First-principles data

Compound & Symmetry & Case & Functional & Remark & Result & expt. \\
\hline
cubic CaTiO3 & Pm-3m & - & GGA-PBEsol & doubtful & lowest zone-center optical phonon frequency (negative if imaginary) -139.9 cm⁻¹ & - \\
WZrS4 & P-6m2 & - & DFT-LDA & - & lowest zone-center optical phonon frequency (negative if imaginary) 25.04 cm⁻¹ & - \\
Ba2ZrRuO6 & P4/mmm & - & SevenNet-0 (machine-learned potential) & not the ground state & lowest zone-center optical phonon frequency (negative if imaginary) 74.65 cm⁻¹ & - \\
Ti$_2$ZrHfO$_8$ & Cmm2 & -0.5% [100] uniaxial strain & r²SCAN & - & lowest zone-center optical phonon frequency (negative if imaginary) -30.64 cm⁻¹ & - \\
w-BN & P6$_3$mc & -2.4% [1-100] uniaxial strain & GGA-PBE & - & lowest zone-center optical phonon frequency (negative if imaginary) 471.4 cm⁻¹; relative permittivity ε$_r$ (electronic contribution, averaged over directions) 4.615; long-wavelength refractive index n$_∞$ averaged over polarisation directions 2.148 & unstrained BN (phase not stated): electronic permittivity 4.5 (optical dielectric constant), refractive index 2.1 (long-wavelength electronic limit) \\
CuTi & P-6m2 & - & RPBE & - & lowest zone-center optical phonon frequency (negative if imaginary) 115.5 cm⁻¹ & - \\
MnVSb2Br2 & Pm & - & SevenNet-0 (machine-learned potential) & doubtful: it relaxed to a cell whose proportions differ from the given one's by over 8% & lowest zone-center optical phonon frequency (negative if imaginary) 28.13 cm⁻¹ & - \\
Sb$_2$Se$_2$Te & - & isolated sheet, biaxial in-plane strain ε = +3% & PET-OMAD-S (machine-learned potential) & - & lowest zone-center optical phonon frequency (negative if imaginary) 44.23 cm⁻¹ & - \\
ZrTi2N2O & I4mm & - & GGA-PBEsol & - & lowest zone-center optical phonon frequency (negative if imaginary) 156.4 cm⁻¹ & - \\
NbPt3 & Pm-3m & - & MACE-MPA-0 (machine-learned potential) & - & lowest zone-center optical phonon frequency (negative if imaginary) 87.18 cm⁻¹ & - \\
ordered CsBr$_{0.5}$I$_{0.5}$ & P4/mmm & - & GGA-PBE & - & lowest zone-center optical phonon frequency (negative if imaginary) 30.76 cm⁻¹; relative permittivity ε$_r$ (electronic contribution, averaged over directions) 3.073 & - \\
ZnCr$_4$GeC$_2$ & P-6m2 & - & SevenNet-l3i5 (machine-learned potential) & - & lowest zone-center optical phonon frequency (negative if imaginary) 56.40 cm⁻¹ & - \\